## tetragonal Ba2ZrO4(001)/tetragonal Ca2ZnN2(001)
r2SCAN+rVV10 results
work of separation: 0.64 J/m²
shortest distance across: 2.39 Å
interface dipole: -0.65 eV

## CrY/a-ZrO2 interface
r²SCAN results
remark: a learned potential made the glass
work function of the parted electrode: 3.078 eV
unrelaxed work of separation: 4.197 J/m²